First-principles data

YbZn2As2 in #164, (11-20)-oriented surface, thickness t = 8.3 Å
functional: DFT-PBEsol
surface energy: 0.81 J/m2

RuIn3 in #62, (100)-oriented surface, thickness t = 7.3 Å
functional: DFT-PBEsol
surface energy: 1.37 J/m2

Ca2PF in #59, (010)-oriented surface, thickness t = 4.2 Å
functional: LAK
remark: doubtful: it includes the strain energy of another functional's geometry
surface energy: 0.74 J/m2

NiBiTe in #31, (110)-oriented surface, thickness t = 12.7 Å
functional: MS-B86bl
remark: doubtful: it includes the strain energy of another functional's geometry
surface energy: 0.42 J/m2

Ti6C5 in #12, (110)-oriented surface, thickness t = 13.1 Å
functional: vdW-DF3-opt1
remark: doubtful: it includes the strain energy of another functional's geometry
surface energy: 3.04 J/m2

CoCrAs2 in #31, (100)-oriented surface, thickness t = 5.2 Å
functional: rMS-RPBEl
remark: doubtful: it includes the strain energy of another functional's geometry
surface energy: 1.26 J/m2

RhPd in #156, (11-20)-oriented surface, thickness t = 9.5 Å
functional: r²SCAN+SOC
remark: doubtful: it includes the strain energy of another functional's geometry
surface energy: 2.12 J/m2

RuAl3 in #136, (100)-oriented surface, thickness t = 9.7 Å
functional: PET-OMat-S (machine-learned potential)
surface energy: 2.05 J/m2

Sc2ZrAl6 in P6/mmm, (10-10) surface, 6.6 Å film
functional: DFT-r2SCAN
surface energy: 1.40 J/m2

TiW3 in #166, (0001)-oriented surface, thickness t = 5.5 Å
functional: PET-MAD-S 1.6 (machine-learned potential)
surface energy: 3.66 J/m2

Fe4Co in #69, (010)-oriented surface, thickness t = 5.9 Å
functional: MEAM (force field)
surface energy: 2.31 J/m2

Rh4NiZn in #12, (010)-oriented surface, thickness t = 7.9 Å
functional: DFT-PBEsol
surface energy: 2.81 J/m2

Pd4Ag in Immm, (110) surface, 9.0 Å film
functional: rev-vdW-DF2
remark: doubtful: it includes the strain energy of another functional's geometry
surface energy: 1.55 J/m2

Sc6IrSb2 in P-62m, (10-10) surface, 6.6 Å film
functional: DFT-PBEsol
surface energy: 1.18 J/m2

MnB in #63, (001)-oriented surface, thickness t = 13.2 Å
functional: DFT-r2SCAN
surface energy: 2.88 J/m2

IrCo2Pt in #166, (11-20)-oriented surface, thickness t = 5.3 Å
functional: DFT-HSE06
remark: doubtful: it includes the strain energy of another functional's geometry
surface energy: 2.13 J/m2

NbWMo2C2 in #4, (001)-oriented surface, thickness t = 12.1 Å
functional: DFT-r2SCAN
surface energy: 3.28 J/m2

SrMg2PtGe in #107, (100)-oriented surface, thickness t = 8.8 Å
functional: DFT-r2SCAN
surface energy: 1.05 J/m2

LaPtAuSi2 in P4/nmm, (100) surface, 12.9 Å film
functional: optB86b-vdW
remark: doubtful: it includes the strain energy of another functional's geometry
surface energy: 1.53 J/m2

WFePt2 in P4/mmm, (110) surface, 5.8 Å film
functional: DFT-PBEsol
surface energy: 2.89 J/m2

Zr2C in #166, (11-20)-oriented surface, thickness t = 6.6 Å
functional: r²SCAN+rVV10
surface energy: 2.77 J/m2

Ir2NiO6 in P42/mnm, (001) surface, 18.5 Å film
functional: DFT-r2SCAN
remark: doubtful: it includes the strain energy of another functional's geometry
surface energy: 2.67 J/m2

Ti2CoPd in #123, (110)-oriented surface, thickness t = 5.9 Å
functional: r²SCAN+rVV10
remark: doubtful
surface energy: 2.17 J/m2

TaZn3 in P63/mmc, (0001) surface, 20.0 Å film
functional: r²SCAN+SOC
surface energy: 1.91 J/m2